Calculated properties

## transition state of the gas-phase abstraction Cu(P(CH3)3)Cp + CH3 → Cu(P(CH2)(CH3)2)Cp + CH4, on the doublet potential energy surface
ωB97X-D3(BJ) results
length of the breaking C–H bond: 1.33 angstrom
Mayer bond order of the scissile carbon–hydrogen bond: 0.50
length of the developing carbon–hydrogen bond: 1.35 angstrom
Mayer bond index for the forming C-H bond: 0.54

## the gas-phase abstraction Al(CH3CH(CH3)O)(CH3)2 + Br → Al(CH3C(CH3)O)(CH3)2 + HBr
ωB97X-D3(BJ) results
reacting C-H bond length in reactant 1: 1.11 angstrom
Mayer bond order (MBO) of the reactive C–H bond in the first reactant: 0.92
Hirshfeld atomic charge on aluminum in reactant 1: 0.61 e
Hirshfeld atomic charge of the carbon at the reaction centre in the first reactant: 0.03 e

## gas-phase abstraction Rh(C2H4)2(acac) + F → Rh(CH3C(O)CHC(CH2)O)(C2H4)2 + HF, acac: acetylacetonate
ωB97X-D3(BJ) results
reacting C-H bond length in reactant 1: 1.10 angstrom
Mayer bond order (MBO) of the reactive C–H bond in the first reactant: 0.96
Hirshfeld atomic charge on rhodium in reactant 1: 0.36 e
Hirshfeld atomic charge of the carbon at the reaction centre in the first reactant: -0.12 e

## intermediate of the gas-phase reaction MoH2Cp2 + Si(OCH3)(OSiH3)3 → MoH(OSi(OSiH3)3)Cp2 + CH4, singlet, whose only reacting bonds are the old Mo-H and the new C-H; second reactant: a molecular model of a methoxy group; surface modeled: silica
ωB97X-D3(BJ) results
separation of the carbon and hydrogen atoms between which the reaction forms a bond: 1.14 angstrom
Mayer bond order of the C–H bond formed in the reaction: 0.75

## the reactant complex of the gas-phase abstraction Sc(N(CH3)2)3 + O → Sc(CH3NCH2)(N(CH3)2)2 + OH, triplet
ωB97X-D3(BJ) results
C-H bond length (bond that breaks during the reaction): 1.11 angstrom
C–H Mayer BO (bond cleaved in the reaction): 0.94
separation of the oxygen and hydrogen atoms between which the reaction forms a bond: 2.69 angstrom
Mayer bond order of the O–H bond formed in the reaction: 0.00

## reactant complex of the gas-phase abstraction Cu(iPr-amd) + O → Cu(CH3CH(CH3)NC(CH2)NCH(CH3)CH3) + OH, triplet; iPr-amd: N,N'-diisopropylacetamidinate
ωB97X-D3(BJ) results
C-H bond length (bond that breaks during the reaction): 1.10 angstrom
C–H Mayer BO (bond cleaved in the reaction): 0.94
separation of the oxygen and hydrogen atoms between which the reaction forms a bond: 6.02 angstrom
Mayer bond order of the O–H bond formed in the reaction: 0.00

## gas-phase Ni(acac)2 + NH2 -> Ni(CH3C(O)CHC(CH2)O)(acac) + NH3, acac: acetylacetonate
ωB97X-D3(BJ) results
remark: a ground state's spin is unsure
reacting C-H bond length in reactant 1: 1.10 angstrom
Mayer bond order (MBO) of the reactive C–H bond in the first reactant: 0.96
Hirshfeld atomic charge on nickel in reactant 1: 0.42 e
Hirshfeld atomic charge of the carbon at the reaction centre in the first reactant: -0.12 e

## gas-phase abstraction TS for Zn(CH3)2 + O → Zn(CH2)(CH3) + OH, along the triplet reaction path
ωB97X-D3(BJ) results
length of the breaking C–H bond: 1.30 angstrom
Mayer bond order of the scissile carbon–hydrogen bond: 0.52
length of the developing oxygen–hydrogen bond: 1.18 angstrom
Mayer bond index for the forming O-H bond: 0.49

## the reactant complex of the gas-phase abstraction Co(Me-amd)2 + CH3 → Co(CH3NC(CH2)NCH3)(Me-amd) + CH4, quintet; Me-amd: N,N'-dimethylacetamidinate
ωB97X-D3(BJ) results
C-H bond length (bond that breaks during the reaction): 1.10 angstrom
C–H Mayer BO (bond cleaved in the reaction): 0.94
separation of the carbon and hydrogen atoms between which the reaction forms a bond: 3.26 angstrom
Mayer bond order of the C–H bond formed in the reaction: 0.00

## gas-phase abstraction Zr(N(CH3)2)4 + H → Zr(CH3NCH2)(N(CH3)2)3 + H2
ωB97X-D3(BJ) results
reacting C-H bond length in reactant 1: 1.10 angstrom
Mayer bond order (MBO) of the reactive C–H bond in the first reactant: 0.95
Hirshfeld atomic charge on zirconium in reactant 1: 0.67 e
Hirshfeld atomic charge of the carbon at the reaction centre in the first reactant: -0.07 e

## reactant complex of the gas-phase abstraction Rh(Me-amd)(CO)2 + Cl → Rh(CH3NC(CH2)NCH3)(CO)2 + HCl, doublet; Me-amd: N,N'-dimethylacetamidinate
ωB97X-D3(BJ) results
C-H bond length (bond that breaks during the reaction): 1.10 angstrom
C–H Mayer BO (bond cleaved in the reaction): 0.93
separation of the chlorine and hydrogen atoms between which the reaction forms a bond: 3.33 angstrom
Mayer bond order of the Cl–H bond formed in the reaction: 0.00

## transition state of the gas-phase oxidative addition Ir(C2H4)Cp + CH4 → IrH(C2H4)(CH3)Cp, 2-step reaction in the singlet state, step 2
ωB97X-D3(BJ) results
C-H bond length (bond that breaks during the reaction): 1.34 angstrom
C–H Mayer BO (bond cleaved in the reaction): 0.53
separation of the iridium and carbon atoms between which the reaction forms a bond: 2.26 angstrom
Mayer bond order of the Ir–C bond formed in the reaction: 0.47
separation of the iridium and hydrogen atoms between which the reaction forms a bond: 1.64 angstrom
Mayer bond order of the Ir–H bond formed in the reaction: 0.48

## the gas-phase abstraction Ru(cymene)(tmm) + CH3 → Ru(cyclo[C(CH(CH2)(CH3))CHCHC(CH3)CHCH])(tmm) + CH4, cymene: p-cymene, tmm: trimethylenemethane
ωB97X-D3(BJ) results
reacting C-H bond length in reactant 1: 1.10 angstrom
Mayer bond order (MBO) of the reactive C–H bond in the first reactant: 0.97
Hirshfeld atomic charge on ruthenium in reactant 1: 0.34 e
Hirshfeld atomic charge of the carbon at the reaction centre in the first reactant: -0.12 e

## the product complex of the gas-phase abstraction MoO2(acac)2 + OH → MoO2(CH3C(O)CHC(CH2)O)(acac) + H2O, doublet; acac: acetylacetonate
ωB97X-D3(BJ) results
C-H bond length (bond that breaks during the reaction): 4.74 angstrom
C–H Mayer BO (bond cleaved in the reaction): 0.00
separation of the oxygen and hydrogen atoms between which the reaction forms a bond: 0.97 angstrom
Mayer bond order of the O–H bond formed in the reaction: 1.00

## the reactant complex of the gas-phase abstraction Ru(CH2CHCHCH2)(PhEt) + Br → Ru(cyclo[C(CH2CH2)CHCHCHCHCH])(CH2CHCHCH2) + HBr, doublet; PhEt: ethylbenzene
ωB97X-D3(BJ) results
C-H bond length (bond that breaks during the reaction): 1.10 angstrom
C–H Mayer BO (bond cleaved in the reaction): 0.97
separation of the bromine and hydrogen atoms between which the reaction forms a bond: 3.50 angstrom
Mayer bond order of the Br–H bond formed in the reaction: 0.00

## gas-phase abstraction Cu(hfac)(cod) + OH → Cu(cyclo[CH2CH2CHCHCH2CHCHCH])(hfac) + H2O, cod: 1,5-cyclooctadiene, hfac: hexafluoroacetylacetonate
ωB97X-D3(BJ) results
reacting C-H bond length in reactant 1: 1.10 angstrom
Mayer bond order (MBO) of the reactive C–H bond in the first reactant: 0.95
Hirshfeld atomic charge on copper in reactant 1: 0.42 e
Hirshfeld atomic charge of the carbon at the reaction centre in the first reactant: -0.07 e

## gas-phase abstraction TS for Pt(CH3)2(CO)2 + O → Pt(CH2)(CH3)(CO)2 + OH, along the triplet reaction path
ωB97X-D3(BJ) results
length of the breaking C–H bond: 1.26 angstrom
Mayer bond order of the scissile carbon–hydrogen bond: 0.61
length of the developing oxygen–hydrogen bond: 1.27 angstrom
Mayer bond index for the forming O-H bond: 0.43

## gas-phase abstraction Si(CH3)3(N(CH3)2) + O → Si(CH3)3(N(CH2)(CH3)) + OH
ωB97X-D3(BJ) results
reacting C-H bond length in reactant 1: 1.10 angstrom
Mayer bond order (MBO) of the reactive C–H bond in the first reactant: 0.96
Hirshfeld atomic charge of the carbon at the reaction centre in the first reactant: -0.07 e

## gas-phase abstraction Ru(CH3)Cp(CO)2 + O → Ru(CH2)Cp(CO)2 + OH
ωB97X-D3(BJ) results
reacting C-H bond length in reactant 1: 1.10 angstrom
Mayer bond order (MBO) of the reactive C–H bond in the first reactant: 0.96
Hirshfeld atomic charge on ruthenium in reactant 1: 0.33 e
Hirshfeld atomic charge of the carbon at the reaction centre in the first reactant: -0.25 e

## transition state of the gas-phase abstraction Si(CH3)3(N(CH3)2) + NH2 → Si(CH3)3(N(CH2)(CH3)) + NH3, on the doublet potential energy surface
ωB97X-D3(BJ) results
length of the breaking C–H bond: 1.23 angstrom
Mayer bond order of the scissile carbon–hydrogen bond: 0.69
length of the developing nitrogen–hydrogen bond: 1.45 angstrom
Mayer bond index for the forming N-H bond: 0.36

## reactant complex of the gas-phase abstraction Ru(chd)(CO)3 + F → Ru(cyclo[CH2CHCHCHCHCH])(CO)3 + HF, doublet; chd: 1,3-cyclohexadiene
ωB97X-D3(BJ) results
C-H bond length (bond that breaks during the reaction): 1.10 angstrom
C–H Mayer BO (bond cleaved in the reaction): 0.92
separation of the fluorine and hydrogen atoms between which the reaction forms a bond: 2.37 angstrom
Mayer bond order of the F–H bond formed in the reaction: 0.00